DFT results

r2SCAN run on YMnCo [I4₁md, no. 109] finished: cell volume per atom = 18.4 Å3/atom
HSE06 run on BaPbZr₂O₆ [R3, no. 146] finished: cell volume per atom = 14.7 Å3/atom
r2SCAN run on zinc(II) oxalate [C2/m, no. 12] finished: cell volume per atom = 10.4 Å3/atom
r2SCAN+rVV10 run on NaMnP [P4/nmm, no. 129] finished: cell volume per atom = 18.4 Å3/atom
r2SCAN run on Ti₆Ag₂In [I4/mmm, no. 139], without spin polarization finished: cell volume per atom = 17.6 Å3/atom
r2SCAN run on Cu₄SbTe₃ [Pmm2, no. 25] finished: cell volume per atom = 23.4 Å3/atom
HSE06+D3 run on NaPbIF₂ [P2₁/m, no. 11] finished: cell volume per atom = 22.9 Å3/atom
r2SCAN+rVV10 run on Cs₂Tl₃Zn₂F₉ [I4/mmm, no. 139] finished: cell volume per atom = 17.9 Å3/atom